gaseous ZnMe(NEtMe), name: (ethylmethylamido)(methyl)zinc by B2GP-PLYP-D3(BJ)//ωB97X-D3(BJ) (remark: not checked against measurements; the ion is at best metastable) -> adiabatic electron affinity EA_ad -0.39 eV, vertical electron detachment energy of the anion 0.58 eV
gaseous Ir(O2CH)2, name: bis(formato)iridium by ωB97M-V//ωB97X-D3(BJ) (remark: not checked against measurements; a ground state's spin is unsure) -> adiabatic electron affinity EA_ad 1.46 eV, vertical electron detachment energy of the anion 1.56 eV
gaseous Pd(allyl)2, name: bis(allyl)palladium by B2GP-PLYP-D3(BJ)//ωB97X-D3(BJ) (remark: not checked against measurements; the ion is at best metastable) -> adiabatic electron affinity EA_ad -0.19 eV, vertical electron detachment energy of the anion 0.54 eV
gaseous CFCl2, name: dichlorofluoromethyl radical by r2SCAN-D4//ωB97X-D3(BJ) (remark: this method's mean absolute error is over its lab check's limit) -> adiabatic electron affinity EA_ad 1.93 eV
gaseous CF3CFCH2OH by ωB97M-V//ωB97X-D3(BJ) (remark: not checked against measurements) -> adiabatic electron affinity EA_ad 1.90 eV
gaseous TiFCl3, name: trichlorofluorotitanium by CCSD(T)//ωB97X-D3(BJ) (remark: not checked against measurements; a large triples correction) -> adiabatic electron affinity EA_ad 2.60 eV, vertical electron detachment energy of the anion 3.13 eV
gaseous CHCCH by ωB97M-V//ωB97X-D3(BJ) (remark: not checked against measurements) -> adiabatic electron affinity EA_ad 1.02 eV
gaseous MnH(CO)5, name: pentacarbonylhydridomanganese by ωB97M-V//ωB97X-D3(BJ) (remark: not checked against measurements) -> adiabatic electron affinity EA_ad 0.24 eV
gaseous Al(iBu)Cl2, name: dichloro(isobutyl)aluminium by CCSD(T)//ωB97X-D3(BJ) (remark: not checked against measurements) -> adiabatic electron affinity EA_ad 0.87 eV, vertical electron detachment energy of the anion 1.94 eV
gaseous SiH3CH2SiHCH3 by ωB97M-V//ωB97X-D3(BJ) (remark: not checked against measurements) -> adiabatic electron affinity EA_ad 1.30 eV
gaseous AlH3(PMe3), name: trihydrido(trimethylphosphine)aluminium by PBE0-D3(BJ)//ωB97X-D3(BJ) (remark: not checked against measurements; the ion is at best metastable; a dipole-bound anion wouldn't show in this basis) -> adiabatic electron affinity (AEA) with the anion as a loose complex of fragments -0.48 eV
gaseous NO2, name: nitrogen dioxide by PBE0-D3(BJ)//ωB97X-D3(BJ) (remark: this method's mean absolute error is over its lab check's limit) -> adiabatic electron affinity EA_ad 2.02 eV
gaseous InMe(CH2Ph), name: (benzyl)(methyl)indium by ωB97M-V//ωB97X-D3(BJ) (remark: not checked against measurements) -> adiabatic electron affinity EA_ad 1.61 eV
gaseous CoH(CO), name: carbonylhydridocobalt by ωB97M-V//ωB97X-D3(BJ) (remark: not checked against measurements; the double hybrid and the other functionals disagree; spin-contaminated) -> adiabatic electron affinity EA_ad 1.00 eV, vertical electron detachment energy of the anion 1.25 eV
gaseous SiEt3, name: triethylsilicon by r2SCAN-D4//ωB97X-D3(BJ) (remark: this method's mean absolute error is over its lab check's limit) -> adiabatic electron affinity EA_ad 0.84 eV
gaseous SeF3, name: selenium trifluoride by CCSD(T)//ωB97X-D3(BJ) -> adiabatic electron affinity EA_ad 3.22 eV